bare W(110) surface, reaction Hf(OtBu)4 → C16H35HfO4* + H* (by C-H scission; Hf(OtBu)4 = tetrakis(tert-butoxo)hafnium) at a full inhibitor layer of ethanol (bound by EtOH → C2H5O* + ½ H2; 6.7 per nm²), less one molecule per cell,, 1.48 nm² cell by r2SCAN+rVV10 (remark: an unconfirmed saddle; the inhibitors move aside, over an unknown barrier; the reference layer relaxed to a lower form) -> Bader charge of the reacting W atom at the transition state 0.26 e, Bader charge of the reacting C atom at the transition state -0.24 e, Bader charge of the reacting H atom at the transition state -0.15 e
a-HfO₂ slab with 6.7 surface OH per nm², reaction O-H* + Ru(EtCp)2 → O-Ru(EtCp)* + EtCpH (Ru(EtCp)2 = bis(ethylcyclopentadienyl)ruthenium) at a full inhibitor layer of bis(dimethylamino)dimethylsilane (bound by SiMe2(NMe2)2 + H* → SiC4H12N* + C2H7N; 1.7 per nm²), 1.19 nm² cell by r2SCAN+rVV10 (remark: a surface atom is drawn up, over an unknown barrier; an unconfirmed saddle; one patch of a glass that a learned potential made) -> reacting H-C distance at the transition state 1.27 Å, reacting Ru-O distance at the transition state 2.10 Å, reacting O-H distance at the transition state 1.35 Å, reacting Ru-C distance at the transition state (shortest of 5) 2.18 Å, reacting Ru-C distance at the transition state (longest of 5) 2.97 Å
a-SiO₂ slab with 4.1 surface OH per nm², reaction [C4H10O2Si]H* + MoCl5 → [C4H10O2Si]MoCl4* + HCl at a full inhibitor layer of butyltrihydroxysilane (bound by Si(nBu)(OH)3 + H* → SiC4H11O2* + H2O; 2.8 per nm²), less one molecule per cell,, 1.45 nm² cell, gas at 10 Pa by transition-state theory on r2SCAN+rVV10 (remark: not checked against measurements; an unconfirmed saddle; one patch of a glass that a learned potential made; the separated products may be too high; the slab has a lower form; with estimated vibrations) -> log10 of the net rate per site in s⁻¹, ignoring competing reactions (250 °C) 2.3, log10 of the net rate per site in s⁻¹, ignoring competing reactions (400 °C) 1.7, log10 of the net rate per site in s⁻¹, ignoring competing reactions (550 °C) 1.4
B20 CoSi (P213) by r2SCAN + Boltzmann transport (remark: this method missed its lab check) -> electron mean free path at 295 K, as ρλ over the phonon-limited resistivity 15.8 nm, current-weighted electron mean free path at 295 K 29.1 nm
hydroxylated monoclinic ZrO₂(1̄11) surface (4.5 bridging OH/nm²), Zr atom (in C2H7NOZr; bonded to O and N, and to 3 O of the surface) of the adsorbed product of the step (O)2Zr(NMe2)2* + H2O → (O)2Zr(NMe2)(OH)* + HNMe2 (earlier: Zr(NMe2)4 binds at O-H and loses NMe2 as HNMe2, then the grafted group loses NMe2 as HNMe2 to another O-H), coverage 0.75 per nm² by PBEsol ΔSCF on r2SCAN+rVV10 geometries (remark: not checked against measurements; the product may have lower forms; less sure for a transition metal in a compound) -> core-level Zr 3d5/2 binding-energy shift (relative to Zr bonded to 4 N in gaseous Zr(NMe2)4) 0.54 eV
a-Al₂O₃ slab with 7.2 surface OH per nm², reaction EtSH → SEt* + H* (by S-H scission; EtSH = ethanethiol), 1.11 nm² cell by rev-vdW-DF2//r2SCAN+rVV10 (remark: not checked against measurements; one patch of a glass that a learned potential made; the slab has a lower form) -> reaction energy (from the separated reactants to the adsorbed products) -0.18 eV
bare rutile TiO2(110), ordered monolayer of the phosphonic acid C12H27O3P (R-PO(OH)2 → RPO3H* + H*, R = dodecyl, H* on a surface anion), 3.49 molecules per nm², 2 per cell by BEEF-vdW on rev-vdW-DF2 geometries (remark: not checked against measurements; sensitive to the slab's thickness; protons moved, so the layer isn't quite the equation's product) -> reaction energy per molecule (from the uncoated surface and the gas, negative if favourable) -2.50 eV
gas-phase protolytic ligand exchange between Al(CH₃)₃ and HN(CH₃)₂ forming Al(N(CH₃)₂)(CH₃)₂ and CH₄ by transition-state theory with Eckart tunneling on ωB97M-V//ωB97X-D3(BJ) (remark: this method missed its lab check on rates) -> log10 of the rate constant in cm³ molecule⁻¹ s⁻¹ (100 °C, high-pressure limit) -16.3, log10 of the rate constant in cm³ molecule⁻¹ s⁻¹ (200 °C, high-pressure limit) -16.0, log10 of the rate constant in cm³ molecule⁻¹ s⁻¹ (300 °C, high-pressure limit) -15.7, log10 of the rate constant in cm³ molecule⁻¹ s⁻¹ (400 °C, high-pressure limit) -15.4
SrRuO₃/t-PbTiO₃ (P4mm)/SrRuO₃ (001) junction with RuO₂-terminated electrodes at zero bias (short circuit), 25 cation planes thick, ending in PbO, cubic perovskite SrRuO3 strained to fit the film, abrupt single-domain model by PBEsol on r2SCAN+rVV10 geometries (remark: the same calculation in HSE06 missed its lab check; carriers spilled into the film in r2SCAN+rVV10, so barriers and fields reflect a pinned band edge, not the interface) -> electron barrier (interface that the polarization points away from) 1.05 eV, electron barrier (interface that the polarization points toward) -0.15 eV, hole barrier (interface that the polarization points away from) 0.61 eV, hole barrier (interface that the polarization points toward) 1.80 eV
monoclinic Ga₂O₃, N(O), on the O site with 3 Ga neighbours at a mean 1.87 Å, net spin 1 μB at charge +2 and 0 μB at charge +1, in a metastable form at charge +2 by HISS (remark: the carrier changes its orbital on the way; the host also self-traps holes; such barriers missed their lab check, and real ones can be far lower) -> classical capture barrier from the configuration-coordinate curves (hole capture at charge +1) 0.15 eV, Marcus capture barrier (hole capture at charge +1) 0.12 eV
amorphous Si3N4 with 4.3 NH2 and 4.3 NH per nm², surface N atom (bonded to 2 H and Si, and to Hf of the adsorbate; 0.1 Å above the adsorbate-free surface's top heavy atom) beside intact adsorbed HfCl4, coverage 0.86 per nm² by PBEsol ΔSCF on r2SCAN+rVV10 geometries (remark: its lab check passed, but had no case like this; one small patch, and a learned potential made the glass; the surface is metastable, as it has a lower form) -> core-level N 1s binding energy (from the vacuum level of the adsorbate-free surface, calibrated to one measured line) 403.38 eV, core-level N 1s binding-energy shift (relative to the substrate's own line) 2.21 eV
gaseous Sn(SiH3)4, name: tetrakis(silyl)tin by ωB97M-V//ωB97X-D3(BJ) -> change in the cation's energy on relaxing from the neutral's geometry -0.94 eV
nitrided SiO2 on the polar faces of 4H-SiC, Si atom (bonded to 2 O at 1.59 to 1.62 Å and 2 N at 1.77 Å; 1.6 Å into the amorphous SiO2 from the interface at the Si face (0001) of 4H-SiC) in a stack by HSE06 ΔSCF (remark: atoms' shifts narrowly missed their lab check; one small model of the interface; the frozen core made Si's shifts 12% too large in test molecules; includes this model's interface dipole) -> core-level Si 2p binding-energy shift (relative to the mean line inside the 4H-SiC) 1.77 eV
CH₃CH₂C(O)CHCHCHCH* dissociation to CH₃CH₂C(O)CHCHCHC* + H* at the (0001) surface of ruthenium by RPBE//rev-vdW-DF2 (remark: not checked against measurements) -> reaction energy (each species adsorbed separately) -0.32 eV
amorphous mixed oxide of indium, gallium and zinc in the atomic proportions 5:1:6, In atom (bonded to 6 O at 2.10 to 2.30 Å), defect-free, quenched sample 3 by r²SCAN (remark: such values missed their lab check, which had only other elements; a learned potential made the glass) -> quadrupole coupling C_Q of ¹¹⁵In -86 MHz, field-gradient asymmetry η 0.62
4-atom Cu cluster on H-covered Si(100)-(2×1), each dimer atom bearing one H, lowest flat-lying form by r2SCAN+rVV10 (remark: the flat form isn't level) -> shortest Cu-Cu distance within the cluster 2.28 Å, shortest distance to a surface H atom 1.67 Å, net Bader charge on the cluster -0.13 e, net Hirshfeld spin moment on the cluster 0.0 μB, adhesion energy against the free cluster frozen in this shape (positive if bound) 5.01 eV